First-principles data

Within r²SCAN+rVV10, Cs2Rb3NpS6 (space group C2/m) is found to have a mean atoms-in-molecules (AIM) basin volume for Cs of 38.2 Å^3, a mean atoms-in-molecules (AIM) basin volume for Rb of 30.4 Å^3, a mean atoms-in-molecules (AIM) basin volume for Np of 16.8 Å^3 and a mean atoms-in-molecules (AIM) basin volume for S of 35.7 Å^3.
Within r2SCAN, Ca₃AgZn₃ (space group #12) is found to have an Ag 4d orbital occupancy per atom of 9.9, a band center ε_4d − E_F of occupied Ag states of -5.16 eV, a Zn 3d orbital occupancy per atom of 10 and a band center ε_3d − E_F of occupied Zn states of -7.39 eV.
Within r2SCAN, Y5Zr4Co4 (space group I4/m) is found to have a mean atomic volume of 22.4 Å³/atom.
Within r2SCAN, LaMgCu (space group #51) is found to have an imaginary part of the interband dielectric function at 3 eV of 8.4 and an imaginary part of the interband dielectric function at 5 eV of 5.4.
Within r²SCAN+rVV10, Ba₂CuSnS₅ (space group #36) is found to have a worst-axis ρ_0λ of 283 ×10⁻¹⁶ Ω m².
Within r²SCAN+U+rVV10, Rb₃PbCr₂Cl₉ (space group #5) is found to have an E_f of -1.72 eV atom⁻¹.
Tl₂HgBr₈ (space group #12) was studied in r2SCAN, where its r2SCAN gap without SOC equals 1.51 eV.
Rb₂CrBrCl₃ (space group #41) was studied in r²SCAN+U+rVV10, where its onset of opposite-spin states below the top of the valence band equals 2.34 eV and its absolute difference between majority- and minority-spin CBM energies equals 1.88 eV.
Within r²SCAN+rVV10, ScI₂Cl (space group #12) is found to have a hole effective mass at 9° from [101] of 0.54 m₀, a hole effective mass at 8° from [101̄] of 1.3 m₀ and an effective hole mass parallel to b of 1.6 m₀.
C₈H₁₈BrLiN₂O₄ (space group #43) was studied in r²SCAN+rVV10, where its modulus of rigidity (G) equals 6.6 GPa, its Young's modulus E equals 17.2 GPa, its Poisson ratio equals 0.31, its ρ equals 1.52 g/cc, its bulk modulus under hydrostatic loading equals 14.3 GPa and its universal anisotropy index A^U equals 3.7.
C₂₀H₃₂Cl₂CuN₄O₁₂ (space group #2) was studied in r²SCAN+rVV10, where its mean atomic volume equals 9.1 Å³/atom.
Within r2SCAN, HfWZn₄ (space group #216) is found to have a mean atomic volume of 14.7 Å³/atom.
Within r²SCAN+rVV10, Tl₃CeBr₇ (space group #8) is found to have a V_zz(Ce) of 3.17 ×10²¹ V/m² and an EFG asymmetry (Ce) of 0.55.
Within HSE06, AgBiGe₂S₆ (space group #15) is found to have a theoretical E_g^dir of 1.94 eV, a theoretical electronic band gap E_g with SOC included of 1.61 eV and a theoretical direct band gap with SOC of 1.68 eV.
Within r²SCAN+U+rVV10, Cu2BrCl3 (space group C2/m) is found to have a Cu 3d orbital occupancy per atom of 9.4, a DOS-weighted average of E − E_VBM over occupied Cu 3d states of -3.91 eV, a Br 4p orbital occupancy per atom of 5.4, a DOS-weighted average of E − E_VBM over occupied Br 4p states of -2.42 eV, a Cl 3p orbital occupancy per atom of 5.5 and a DOS-weighted average of E − E_VBM over occupied Cl 3p states of -2.88 eV.
LuOsB₄ (space group #55) was studied in r2SCAN, where its theoretical electronic band gap E_g with SOC included equals 0.00 eV.